First-principles data

compound; symmetry; system; method; remark; result
aqueous equilibrium [Au(H2O)2]⁺ + C10H12N2O8⁴⁻ ⇌ [Au(C10H13N2O8)(OH)]³⁻ + H2O; -; ligand, in any protonation state: ethylenediaminetetraacetate; PBE0-D3(BJ)/SMD//B3LYP-D4 with no outer waters; "the same calculation in ωB97M-V/SMD missed its lab check; the method's mean absolute error on like measurements is 10.0 log units"; log10 of the binding constant at 25 °C 22.2
TS1 structure on the aqueous-phase pathway for W–O scission of WO2(OH)-OWO2OH (a molecular model of WO3) by the HF2⁻ anion; -; "2 further explicit waters, etchant at 1 mol/L, a path on which the metal first binds the new group; at this point: W-F forms"; B3LYP-D4/C-PCM; -; "W-O distance (bond to the leaving group) 1.845 Å; magnitude of the imaginary frequency 86 cm-1; W-F distance (forming bond) 2.890 Å; angle between the forming bond and the bond to the leaving group 78 degrees"
alpha-alumina; R-3c, no. 167; hafnium–hydrogen complex (Hf_{Al}–H_{i}), lowest formation energy configuration for each q; r²SCAN; "the pair may not be bound; not checked against measurements"; "transition level above valence band (+2/0) 3.37 eV; pressure coefficient of the transition level's height above the valence band (+2/0) -12 meV/GPa; pressure coefficient of the transition level's depth below the conduction band (+2/0) 62 meV/GPa"
amorphous In-Ga-Zn oxide (In:Ga:Zn = 1:2:1); -; "O atom (neighbours Zn at 1.93 Å (which has 4 O), Ga at 1.96 Å (4 O), In at 2.14 Å (5 O), In at 2.58 Å (6 O); 2.04 Å from the defect) at an O vacancy with one H 3.9 Å away (charge -1; as H on metal; the missing O was bonded to 1 In, 2 Ga and 1 Zn; the metals nearest to the vacant site are Ga at 1.8 Å, In at 2.0 Å, In at 2.2 Å, Zn at 2.5 Å and In at 3.2 Å)"; HSE06 on r2SCAN geometries; "such values missed their lab check; a learned potential made the glass; the structure isn't a minimum in HSE06; metals trap two of the electrons, and in HSE06 such forms are almost never as stable as charge +1"; "quadrupole coupling C_Q of ¹⁷O 3.74 MHz; field-gradient asymmetry η 0.60"
the reaction MoH2Cp2* → MoH2(cyclo[CCHCHCHCH])(Cp)* + H* on Si-terminated tetragonal MoSi2(112) precovered with 3.0 (Cp) per nm²; -; 1.65 nm² cell; rev-vdW-DF2; the search may have missed a lower arrangement of the layer; "C-H distance in the transition state (breaking bond) 1.26 Å; magnitude of the transition state's imaginary frequency (rigid slab) 155 cm-1; net Bader charge on the adsorbate in the transition state 0.08 e; zero-point correction to the forward barrier -0.10 eV"
baddeleyite-type hafnium oxide; -; tungsten–vacancy complex (W_{Hf}–v_{O}), charge 0, spin 1, on the O site with 4 Hf at a mean 2.20 Å, about C1 symmetry, nucleus: W with 6 O at 2.06 to 2.19 Å, part of the defect and with the most spin; DD-PBE0 on HSE06 geometries; "transition-metal guests' couplings missed their lab check; the orbital term is left out, and may be large; the isotropic part lacks core polarization"; axial ¹⁸³W hyperfine coupling b (A∥ = a + 2b) 8.49 MHz
HZO; Pc, no. 7; nitrogen on the oxygen site, at an O site coordinated by 2 Hf and 2 Zr (mean distance 2.19 Å), magnetic moment 1 μB in charge state +4 and 0 μB in charge state +3; r²SCAN; "it has rearranged away from the named sites; one charge is never the lowest (negative U); such values missed their lab check"; "effective phonon energy (charge +4, along the +4/+3 configuration coordinate) 31 meV; relaxation energy (charge +3, from the geometry of charge +4) 1.34 eV; Huang Rhys factor (charge +3, from the geometry of charge +4) 35; effective phonon energy (charge +3, along the +4/+3 configuration coordinate) 33 meV; emission width at 0 K (electron capture at charge +4) 0.57 eV"
H diffusion along the coincidence interface of W(001) with TiN(001); -; 8:9 coincidence cell, rotation angle 45°, TiN strained by -0.2% and -0.2%; RPBE; "the same calculation in r2SCAN missed its lab check; an idealized interface"; segregation energy from its most stable site in bulk W (negative if bound) -1.15 eV